{"formula": "HfTi2N3", "sg": "C2/m", "xc": "r2SCAN+SOC", "average DOS within approximately ±0.4 eV of the Fermi level [states/eV per atom]": 0.367, "energy relative to the ordered P2/m structure [meV/atom]": -0.145}
{"formula": "Nb5MoC3N3", "sg": "P3m1", "case": "biaxially strained by +0.75% in the (0001) plane", "xc": "PBE", "average DOS within approximately ±0.4 eV of the Fermi level [states/eV per atom]": 0.456, "E_strain [meV/atom]": 2.306, "average of the two in-plane principal stresses (tension taken as positive) [GPa]": 4.632}
{"formula": "Mn3CoNi8", "sg": "P4/mmm", "case": "strained +1.12% in shear between [001] and [100]", "xc": "LDA", "average DOS within approximately ±0.4 eV of the Fermi level [states/eV per atom]": 1.199, "spin polarization P close to the Fermi level [%]": 30.84, "maximum spin magnetic moment on a single atom [μB]": 2.694, "E_strain [meV/atom]": 0.615, "shear component of the stress tensor [GPa]": 1.760}
{"formula": "InAgO", "sg": "Cmme", "xc": "PBEsol", "average DOS within approximately ±0.4 eV of the Fermi level [states/eV per atom]": 0.148}
{"formula": "ThGa12", "sg": "Fm-3m", "xc": "r2SCAN", "average DOS within approximately ±0.4 eV of the Fermi level [states/eV per atom]": 0.335}
{"formula": "Ti2HfCN2", "sg": "C2/c", "xc": "PBEsol", "average DOS within approximately ±0.4 eV of the Fermi level [states/eV per atom]": 0.326, "energy relative to the ordered Imm2 structure [meV/atom]": -7.762}
{"formula": "Si2GeC", "sg": "P1", "xc": "r2SCAN", "average DOS within approximately ±0.4 eV of the Fermi level [states/eV per atom]": 0.047}
{"formula": "Ta2Ru2Ni3Si8", "sg": "R3m", "case": "+1.5% biaxial strain in the (0001) plane, other dimensions held", "xc": "PBEsol", "average DOS within approximately ±0.4 eV of the Fermi level [states/eV per atom]": 0.484, "E_strain [meV/atom]": 6.509, "average of the two in-plane principal stresses (tension taken as positive) [GPa]": 4.696}
{"formula": "lautite (CuAsS)", "xc": "r2SCAN", "average DOS within approximately ±0.4 eV of the Fermi level [states/eV per atom]": 0.071}
{"formula": "Sc5PtSb3", "sg": "P6_3/mcm", "case": "biaxially strained by +1.5% in the (0001) plane", "xc": "PBE", "average DOS within approximately ±0.4 eV of the Fermi level [states/eV per atom]": 0.931, "E_strain [meV/atom]": 5.208, "average of the two in-plane principal stresses (tension taken as positive) [GPa]": 2.490}
{"formula": "Ti8C5", "sg": "R-3m", "case": "biaxially strained by +0.5% in the (0001) plane", "xc": "r2SCAN", "average DOS within approximately ±0.4 eV of the Fermi level [states/eV per atom]": 0.465, "E_strain [meV/atom]": 0.834, "average of the two in-plane principal stresses (tension taken as positive) [GPa]": 2.147}
{"formula": "Nb3ZrO8", "sg": "I-42m", "case": "biaxially strained by +1.5% in the (110) plane", "xc": "PBE", "remark": "doubtful: the cells may differ in a second way, such as a distortion that only some of them made, so their differences needn't come from the stated change", "average DOS within approximately ±0.4 eV of the Fermi level [states/eV per atom]": 0.641}
{"formula": "CoNb3S6", "sg": "P6_322", "case": "+3% biaxial strain parallel to (0001), zero out-of-plane strain", "xc": "LDA", "average DOS within approximately ±0.4 eV of the Fermi level [states/eV per atom]": 0.545}
{"formula": "Fe7CoPdNi5", "sg": "P4mm", "case": "-0.5% biaxial strain in the (001) plane", "xc": "vdW-DF-C09", "average DOS within approximately ±0.4 eV of the Fermi level [states/eV per atom]": 0.932, "spin polarization P close to the Fermi level [%]": -24.30, "maximum spin magnetic moment on a single atom [μB]": 2.617}
{"formula": "Ga2NAs", "sg": "Cm", "case": "biaxially strained by +1% in the (001) plane", "xc": "vdW-DF-cx", "average DOS within approximately ±0.4 eV of the Fermi level [states/eV per atom]": 0.080, "E_strain [meV/atom]": 1.546, "average of the two in-plane principal stresses (tension taken as positive) [GPa]": 1.515}
{"formula": "La3Ta2N3O4", "sg": "I-4m2", "case": "-2.25% [110] uniaxial strain, lateral dimensions fixed", "xc": "PW91", "average DOS within approximately ±0.4 eV of the Fermi level [states/eV per atom]": 0.255}